- Mg5ZnGa6 in Immm: DFT (r2SCAN) unscreened plasma energy of free electrons 8.95 eV, least unscreened plasma energy over polarisations 8.10 eV, lowest plasmon 13.27 eV, plasmonic quality −ε1/ε2 at 633 nm 0.95, sunlight absorbed by an opaque piece 16 %, daylight through a 10 nm film 14 %
- Zr₃Fe₂Ir in P4/mmm, No. 123: DFT (r2SCAN) unscreened plasma energy of free electrons 4.15 eV, least unscreened plasma energy over polarisations 3.92 eV, lowest plasmon 13.24 eV, sunlight absorbed by an opaque piece 43 %, daylight through a 10 nm film 22 %, width of hyperbolic range 0.00 eV
- Ti₈FeZn₃ in P4/mmm, No. 123: DFT (r2SCAN) unscreened plasma energy of free electrons 3.31 eV, least unscreened plasma energy over polarisations 1.99 eV, lowest plasmon 15.91 eV, plasmonic quality −ε1/ε2 at 633 nm 0.02, sunlight absorbed by an opaque piece 43 %, daylight through a 10 nm film 18 %
- Ti3AlC4 in Pm-3m: DFT (r2SCAN) unscreened plasma energy of free electrons 4.69 eV, lowest plasmon 7.73 eV, sunlight absorbed by an opaque piece 45 %, daylight through a 10 nm film 30 %, mean interband ε2 from 800 to 2500 nm 29
- BaMg₉Au₂ in I4₁/amd, No. 141: DFT (r2SCAN) unscreened plasma energy of free electrons 3.07 eV, least unscreened plasma energy over polarisations 2.16 eV, lowest plasmon 9.60 eV, plasmonic quality −ε1/ε2 at 633 nm 0.88, sunlight absorbed by an opaque piece 27 %, daylight through a 10 nm film 25 %
- Sc₂PdPt₂Zn in Ibam, No. 72: DFT (r2SCAN) unscreened plasma energy of free electrons 3.12 eV, least unscreened plasma energy over polarisations 2.47 eV, lowest plasmon 11.11 eV, plasmonic quality −ε1/ε2 at 633 nm 0.09, sunlight absorbed by an opaque piece 40 %, daylight through a 10 nm film 21 %
- Ca₂Pd₅Ga₅ in Pmmm, No. 47: DFT (r2SCAN) unscreened plasma energy of free electrons 4.81 eV, least unscreened plasma energy over polarisations 4.21 eV, lowest plasmon 12.56 eV, plasmonic quality −ε1/ε2 at 633 nm 0.91, sunlight absorbed by an opaque piece 31 %, daylight through a 10 nm film 42 %
- LaMg₂Zn₂In₂ in R-3m, No. 166: DFT (r2SCAN) unscreened plasma energy of free electrons 3.86 eV, least unscreened plasma energy over polarisations 2.92 eV, lowest plasmon 11.98 eV, sunlight absorbed by an opaque piece 43 %, daylight through a 10 nm film 17 %, width of hyperbolic range 0.00 eV
- La₂IrAu₃Ga₄ in P-4m2, No. 115: DFT (r2SCAN) unscreened plasma energy of free electrons 4.04 eV, least unscreened plasma energy over polarisations 1.81 eV, lowest plasmon 13.23 eV, plasmonic quality −ε1/ε2 at 633 nm 0.18, sunlight absorbed by an opaque piece 39 %, daylight through a 10 nm film 28 %
- Sr₂Pd₆Ge in Fm-3m, No. 225: DFT (r2SCAN) unscreened plasma energy of free electrons 2.19 eV, lowest plasmon 11.07 eV, sunlight absorbed by an opaque piece 46 %, daylight through a 10 nm film 33 %, mean interband ε2 from 800 to 2500 nm 36
- Ba₂Pd₄AgGa₃ in P-4m2, No. 115: DFT (r2SCAN) unscreened plasma energy of free electrons 4.28 eV, least unscreened plasma energy over polarisations 3.07 eV, lowest plasmon 10.88 eV, plasmonic quality −ε1/ε2 at 633 nm 0.42, sunlight absorbed by an opaque piece 37 %, daylight through a 10 nm film 38 %
- BaLa₂Mg in P4mm, No. 99: DFT (r2SCAN) unscreened plasma energy of free electrons 2.54 eV, least unscreened plasma energy over polarisations 2.39 eV, lowest plasmon 8.96 eV, plasmonic quality −ε1/ε2 at 633 nm 0.61, sunlight absorbed by an opaque piece 35 %, daylight through a 10 nm film 32 %
- BaZnSb₂ in I4/mmm, No. 139: r2SCAN+rVV10 unscreened plasma energy of free electrons 3.46 eV, least unscreened plasma energy over polarisations 0.72 eV, lowest plasmon 11.79 eV, sunlight absorbed by an opaque piece 54 %, daylight through a 10 nm film 51 %, width of hyperbolic range 1.14 eV
- Ti₂Zn₃Ga₃ in Pmmm, No. 47: DFT (r2SCAN) unscreened plasma energy of free electrons 4.95 eV, least unscreened plasma energy over polarisations 4.85 eV, lowest plasmon 15.05 eV, sunlight absorbed by an opaque piece 48 %, daylight through a 10 nm film 20 %, width of hyperbolic range 0.00 eV
- Rh₂WGa in P4/mmm, No. 123: DFT (r2SCAN) unscreened plasma energy of free electrons 5.48 eV, lowest plasmon 13.67 eV, sunlight absorbed by an opaque piece 40 %, daylight through a 10 nm film 16 %, width of hyperbolic range 0.00 eV, mean interband ε2 from 800 to 2500 nm 29
- LaPt2GeSb in P21/m: DFT (r2SCAN) unscreened plasma energy of free electrons 4.38 eV, least unscreened plasma energy over polarisations 3.20 eV, lowest plasmon 12.83 eV, sunlight absorbed by an opaque piece 47 %, daylight through a 10 nm film 32 %, width of hyperbolic range 0.00 eV
- Ba₂CaIn₂Bi₄ in C2/m, No. 12: r2SCAN+rVV10 unscreened plasma energy of free electrons 3.10 eV, least unscreened plasma energy over polarisations 0.86 eV, lowest plasmon 10.78 eV, sunlight absorbed by an opaque piece 55 %, daylight through a 10 nm film 29 %, width of hyperbolic range 0.43 eV
- ScPd₂ in C2/m, No. 12: DFT (r2SCAN) unscreened plasma energy of free electrons 4.24 eV, least unscreened plasma energy over polarisations 3.92 eV, lowest plasmon 9.86 eV, sunlight absorbed by an opaque piece 48 %, daylight through a 10 nm film 25 %, width of hyperbolic range 0.00 eV
- CaYGa₃ in Cmcm, No. 63: DFT (r2SCAN) unscreened plasma energy of free electrons 2.66 eV, least unscreened plasma energy over polarisations 1.88 eV, lowest plasmon 13.43 eV, sunlight absorbed by an opaque piece 51 %, daylight through a 10 nm film 32 %, width of hyperbolic range 0.00 eV
- ScRuGa in P-62m, No. 189: DFT (r2SCAN) unscreened plasma energy of free electrons 3.06 eV, lowest plasmon 16.52 eV, plasmonic quality −ε1/ε2 at 633 nm 0.11, sunlight absorbed by an opaque piece 42 %, daylight through a 10 nm film 26 %, width of hyperbolic range 0.00 eV
- Ti₂Ni₂Al in P4₂/mnm, No. 136: DFT (r2SCAN) unscreened plasma energy of free electrons 3.13 eV, least unscreened plasma energy over polarisations 2.23 eV, lowest plasmon 15.70 eV, plasmonic quality −ε1/ε2 at 633 nm 0.14, sunlight absorbed by an opaque piece 39 %, daylight through a 10 nm film 18 %
- TiMoS₃ in P2₁/m, No. 11: DFT (r2SCAN) unscreened plasma energy of free electrons 2.49 eV, least unscreened plasma energy over polarisations 2.01 eV, lowest plasmon 22.10 eV, sunlight absorbed by an opaque piece 58 %, daylight through a 10 nm film 42 %, width of hyperbolic range 0.00 eV
- Sr₃Au₂Bi₂ in C2/m, No. 12: r2SCAN+rVV10 unscreened plasma energy of free electrons 3.24 eV, least unscreened plasma energy over polarisations 1.59 eV, lowest plasmon 10.56 eV, sunlight absorbed by an opaque piece 57 %, daylight through a 10 nm film 35 %, width of hyperbolic range 0.40 eV
- Ti₄MoAu₃ in P4/mmm, No. 123: DFT (r2SCAN) unscreened plasma energy of free electrons 3.95 eV, least unscreened plasma energy over polarisations 2.89 eV, lowest plasmon 11.71 eV, sunlight absorbed by an opaque piece 42 %, daylight through a 10 nm film 22 %, width of hyperbolic range 0.00 eV